First-principles data

We ran GGA-PBE on orthorhombic As2 K3 Mn1 (Ibam) and found that its lattice parameter a is 8.208 angstrom, its b-axis lattice constant is 14.12 angstrom and its c lattice constant is 6.733 angstrom.

When tetragonal F4 Mg1 Zn1 (P-42_1m) is calculated with DFT-LDA, the electron effective mass is 0.50 m₀.

We ran r2SCAN meta-GGA on hexagonal Hf1 N2 Nb1 (P-6m2) and found that its mean atomic volume is 11.1 Å^3/atom.

When monoclinic Ge1 O8 Ti3 (Pm) is calculated with PET-OMAD-S (machine-learned potential), the mean atomic volume is 16.1 Å^3/atom.

When a 2D sheet of Fe1 H2 O2 (+1% equibiaxial in-plane strain) is calculated with MACE-MPA-0 (machine-learned potential) (remark: without LO-TO splitting), the highest optical phonon frequency at Γ is 3792 cm⁻¹.

We ran GGA-PBE on monoclinic O8 Ru1 Ti1 W2 (Pm) (+1.5% isotropic strain within the (001) plane) and found that its mean atomic volume is 11.2 Å^3/atom.

We ran PBE+D3(BJ) on orthorhombic C3 Si1 (Imm2) (uniaxially strained by +1% along [100]) and found that its hole eff. mass (directional harmonic avg.) is 0.538 m₀.

We ran DFT-LDA on tetragonal O6 Sn1 Sr2 Ti1 (P4/mmm) and found that its lattice parameter a is 5.573 angstrom, its c lattice constant is 3.958 angstrom, its volumetric mass density is 5.915 g/cc, its mean nearest-neighbour distance is 2.111 angstrom, its distance from oxygen to the closest atom in its first coordination shell is 1.920 angstrom and its maximum first-shell O–neighbour separation r_max is 2.021 angstrom.

We ran GGA-PBE on rhombohedral Co2 Ir1 Ni1 (R-3m) (remark: not the ground state; doubtful) and found that its electronic DOS in a window of about ±0.2 eV centered on the Fermi energy is 1.433 states/eV per atom.

We ran r2SCAN meta-GGA on orthorhombic Si6 Ta2 W1 (C222) and found that its electronic DOS in a window of about ±0.2 eV centered on the Fermi energy is 0.251 states/eV per atom.

When trigonal Ge7 Pb1 (P3m1) (under 4 GPa) is calculated with r2SCAN meta-GGA, the density of states at the Fermi energy is 0.122 states/eV per atom.

We ran r2SCAN0 on MgMn2O4 (I41/a) (remark: not the ground state) and found that its max. atomic spin moment m_s is 3.807 μB.

When ZnCd2Hg3S3Te3 (Cm) (-1% biaxial strain in the (001) plane) is calculated with r2SCAN meta-GGA, the maximum first-shell Te–neighbour separation r_max is 2.825 angstrom and the perpendicular strain ε_⊥ along the (001) normal is 0.809 %.

When wurtzite carborundum (P = 12 GPa, initial structure: wurtzite) is calculated with AM05, the enthalpy relative to the P63mc phase (form 1) is 3.98 meV/atom.

When monoclinic In1 N6 Sc5 (C2/m) is calculated with GGA-PBEsol (remark: doubtful: it includes the strain energy of another functional's geometry), the ΔH_f is -1.70 eV atom⁻¹.

We ran r2SCAN meta-GGA on hexagonal Hf1 N2 V1 (P-6m2) and found that its minimum optical phonon frequency ω_min at the Γ point (imaginary modes negative) is 181.9 cm⁻¹.

We ran GGA-PBEsol on monoclinic In3 Ni3 Sn2 (Pm) and found that its calculated E_gap is 0.00 eV.

When rhombohedral elemental antimony (+1.2% isotropic strain within the (0001) plane) is calculated with GGA-PBE, the perpendicular strain ε_⊥ along the (0001) normal is -1.260 %.

When orthorhombic Cd1 O7 Sb2 Zn1 (Imma) is calculated with GGA-PBEsol, the mean atomic volume is 12.0 Å^3/atom.

When B1 tantalum(IV) carbide is calculated with DFT-LDA, the electronic DOS in a window of about ±0.2 eV centered on the Fermi energy is 0.308 states/eV per atom, the Fermi velocity averaged over the Fermi surface is 9.666 10⁵ m/s, the Voigt–Reuss–Hill shear modulus is 239.8 GPa, the Young's modulus (Voigt–Reuss–Hill average) is 588.7 GPa, the elastic stiffness coefficient c11 is 812.8 GPa and the elastic stiffness coefficient c12 is 134.1 GPa. Experiment gives it a shear modulus of 220 GPa (B1, 300 K), a Young's modulus of 560 GPa, a C11 of 595 GPa (B1, single crystal, ultrasonics) and a C12 of 150 GPa (B1, single crystal, neutron data).

When monoclinic Bi1 Na1 O2 (C2/c) is calculated with GGA-PBE, the calculated E_gap is 1.18 eV.

When cubic Li2 Nb1 O6 Ta1 (Fm-3m) (under 7.5 GPa) is calculated with r2SCAN meta-GGA (remark: doubtful), the hole eff. mass (directional harmonic avg.) is 1.571 m₀.

We ran DFT-LDA on monoclinic Hf1 O7 Si2 Zn1 (C2) and found that its calculated E_gap is 3.98 eV.

We ran GGA-PBEsol on rhombohedral Bi1 Ga2 Sb1 (R3m) (fixed Al2SbBi cell) and found that its calculated E_gap is 0.00 eV.